Q: What does r2SCAN+U give for Rb$_2$VO$_3$ (Cmcm, no. 63)?
A: The phonon mean free path at 50% cumulative lattice thermal conductivity at room temperature (BTE, r2SCAN+U) is 4.2 nm and the four-phonon contribution to the total scattering rate of heat-carrying phonons at room temperature (BTE, r2SCAN+U) is 15.5 %.

Task: estimate the r2SCAN+U result for Tb2NiMnO6 (P21/c).
Answer: phonon mean free path at 50% cumulative lattice thermal conductivity at room temperature (BTE, r2SCAN+U) 72.8 nm, four-phonon contribution to the total scattering rate of heat-carrying phonons at room temperature (BTE, r2SCAN+U) 5.0 % and r2SCAN+U lattice thermal conductivity at room temperature for a grain size of 50 nm, normalized to the bulk value 48.1 %

Q: What does r2SCAN+U give for Li$_3$CuFe$_2$O$_6$ (C2/m, no. 12)?
A: The phonon mean free path at 50% cumulative lattice thermal conductivity at room temperature (BTE, r2SCAN+U) is 21.5 nm and the four-phonon contribution to the total scattering rate of heat-carrying phonons at room temperature (BTE, r2SCAN+U) is 9.2 %.

Q: What does r2SCAN+U give for SrCu$_2$O$_3$ (Cmmm, no. 65)?
A: The phonon mean free path at 50% cumulative lattice thermal conductivity at room temperature (BTE, r2SCAN+U) is 18.8 nm and the four-phonon contribution to the total scattering rate of heat-carrying phonons at room temperature (BTE, r2SCAN+U) is 6.5 %.

Q: What does r2SCAN+U give for MnVO$_4$ (Imma, no. 74)?
A: The phonon mean free path at 50% cumulative lattice thermal conductivity at room temperature (BTE, r2SCAN+U) is 28.8 nm, the four-phonon contribution to the total scattering rate of heat-carrying phonons at room temperature (BTE, r2SCAN+U) is 11.1 % and the relative increase in r²SCAN+U κ$_{ph}$ at room temperature with isotope scattering switched off is 0.08 %.

Task: estimate the r2SCAN+U result for double perovskite Ca$_2$NiWO$_6$.
Answer: phonon mean free path at 50% cumulative lattice thermal conductivity at room temperature (BTE, r2SCAN+U) 32.8 nm and four-phonon contribution to the total scattering rate of heat-carrying phonons at room temperature (BTE, r2SCAN+U) 6.4 %

Q: What does r2SCAN+U give for La$_3$Mo$_2$O$_{10}$ (P1, no. 1)?
A: The phonon mean free path at 50% cumulative lattice thermal conductivity at room temperature (BTE, r2SCAN+U) is 18.8 nm, the four-phonon contribution to the total scattering rate of heat-carrying phonons at room temperature (BTE, r2SCAN+U) is 5.0 % and the r2SCAN+U lattice thermal conductivity at room temperature for a grain size of 50 nm, normalized to the bulk value is 72.6 %.

Q: What does r2SCAN+U give for Mn$_2$FeSbO$_6$ (P2$_1$/c, no. 14)?
A: The phonon mean free path at 50% cumulative lattice thermal conductivity at room temperature (BTE, r2SCAN+U) is 14.4 nm, the four-phonon contribution to the total scattering rate of heat-carrying phonons at room temperature (BTE, r2SCAN+U) is 23.7 % and the r2SCAN+U lattice thermal conductivity at room temperature for a grain size of 50 nm, normalized to the bulk value is 74.1 %.

Q: What does r2SCAN+U give for Ca3Mn2O7 (Cmc21)?
A: The phonon mean free path at 50% cumulative lattice thermal conductivity at room temperature (BTE, r2SCAN+U) is 37.5 nm and the four-phonon contribution to the total scattering rate of heat-carrying phonons at room temperature (BTE, r2SCAN+U) is 10.2 %.

Q: What does r2SCAN+U give for SrV2O5 (Pmmn)?
A: The phonon mean free path at 50% cumulative lattice thermal conductivity at room temperature (BTE, r2SCAN+U) is 29.4 nm, the four-phonon contribution to the total scattering rate of heat-carrying phonons at room temperature (BTE, r2SCAN+U) is 5.3 % and the r2SCAN+U lattice thermal conductivity at room temperature for a grain size of 50 nm, normalized to the bulk value is 59.1 %.

Q: What does r2SCAN+U give for Fe14O15 (P-1)?
A: The phonon mean free path at 50% cumulative lattice thermal conductivity at room temperature (BTE, r2SCAN+U) is 41.2 nm, the four-phonon contribution to the total scattering rate of heat-carrying phonons at room temperature (BTE, r2SCAN+U) is 4.6 % and the r2SCAN+U lattice thermal conductivity at room temperature for a grain size of 50 nm, normalized to the bulk value is 60.7 %.

Task: estimate the r2SCAN+U result for Ni4O(PO4)2 (P21/c).
Answer: phonon mean free path at 50% cumulative lattice thermal conductivity at room temperature (BTE, r2SCAN+U) 32.3 nm and four-phonon contribution to the total scattering rate of heat-carrying phonons at room temperature (BTE, r2SCAN+U) 7.2 %

Q: What does r2SCAN+U give for YMoO$_3$ (Pnma, no. 62)?
A: The phonon mean free path at 50% cumulative lattice thermal conductivity at room temperature (BTE, r2SCAN+U) is 2.8 nm and the four-phonon contribution to the total scattering rate of heat-carrying phonons at room temperature (BTE, r2SCAN+U) is 28.0 %.

Q: What does r2SCAN+U give for MgV$_3$O$_7$ (Pnma, no. 62)?
A: The phonon mean free path at 50% cumulative lattice thermal conductivity at room temperature (BTE, r2SCAN+U) is 5.1 nm and the four-phonon contribution to the total scattering rate of heat-carrying phonons at room temperature (BTE, r2SCAN+U) is 23.3 %.

Q: What does r2SCAN+U give for lithium nickel vanadate (LiNiVO$_4$) (Imma, no. 74)?
A: The phonon mean free path at 50% cumulative lattice thermal conductivity at room temperature (BTE, r2SCAN+U) is 34.0 nm and the four-phonon contribution to the total scattering rate of heat-carrying phonons at room temperature (BTE, r2SCAN+U) is 6.0 %.

Q: What does r2SCAN+U give for calcite-type vanadium borate (R-3c, no. 167)?
A: The phonon mean free path at 50% cumulative lattice thermal conductivity at room temperature (BTE, r2SCAN+U) is 42.8 nm, the four-phonon contribution to the total scattering rate of heat-carrying phonons at room temperature (BTE, r2SCAN+U) is 3.4 % and the relative increase in r²SCAN+U κ$_{ph}$ at room temperature with isotope scattering switched off is 0.89 %.

Q: What does r2SCAN+U give for FeTiSbO6 (P42nm)?
A: The phonon mean free path at 50% cumulative lattice thermal conductivity at room temperature (BTE, r2SCAN+U) is 51.9 nm and the four-phonon contribution to the total scattering rate of heat-carrying phonons at room temperature (BTE, r2SCAN+U) is 3.8 %.

Q: What does r2SCAN+U give for Li3Ni4SbO8 (C2/m)?
A: The phonon mean free path at 50% cumulative lattice thermal conductivity at room temperature (BTE, r2SCAN+U) is 21.5 nm and the four-phonon contribution to the total scattering of heat-carrying phonons at room temperature (r2SCAN+U) is 22.46 %.

Q: What does r2SCAN+U give for BaHo$_2$NiO$_5$ (Immm, no. 71)?
A: The phonon mean free path at 50% cumulative lattice thermal conductivity at room temperature (BTE, r2SCAN+U) is 10.8 nm and the four-phonon contribution to the total scattering rate of heat-carrying phonons at room temperature (BTE, r2SCAN+U) is 10.4 %.

Q: What does r2SCAN+U give for NiAs$_2$O$_4$ (P4$_2$/mbc, no. 135)?
A: The phonon mean free path at 50% cumulative lattice thermal conductivity at room temperature (BTE, r2SCAN+U) is 53.8 nm and the four-phonon contribution to the total scattering rate of heat-carrying phonons at room temperature (BTE, r2SCAN+U) is 12.0 %.